Simulation summary

* clean amorphous Al2O3 surface, surface Al atom (bonded to 3 O, and to O of the adsorbate; 0.2 Å below the adsorbate-free surface's top heavy atom) beside adsorbed atomic O, adsorption density 0.90 nm⁻²: r²SCAN ΔSCF on r²SCAN+rVV10 geometries (remark: one small patch, and a learned potential made the glass; its calibration, in a metal, may not carry over) BE(Al 2p3/2) relative to E_vac of the surface prior to adsorption (single-line experimental calibration) 79.86 eV